cubic perovskite strontium zirconium oxide, under 2.5 GPa / PBE / theoretical Eg^dir 3.659 eV
Ga2AlP3 (space group #156), in the Ga2AlAs3 lattice / GW (G₀W₀@PBE) / theoretical Eg^dir 1.499 eV
monoclinic gallium sesquisulfide / PBEsol / theoretical Eg^dir 1.759 eV; vs experiment: band gap 3.2 eV
ZrTiS4 (space group P-3m1), -1.2% biaxial strain in the (0001) plane / PBE+D3(BJ) (remark: doubtful: the gap is so narrow that the bands may be crossed or inverted) / theoretical Eg^dir 0.373 eV
cubic zinc(II) sulfide / PBE / theoretical Eg^dir 2.015 eV; vs experiment: band gap 3.54 eV (sphalerite, 298 K)
platinum(IV) sulfide, free-standing 2D crystal / PBE / theoretical Eg^dir 1.867 eV
SnGeSb4S8 (space group #166) / rVV10 / theoretical Eg^dir 0.387 eV
GeScSb3S7 (space group #156), uniaxially strained by -3% along [0001] / LDA / theoretical Eg^dir 0.291 eV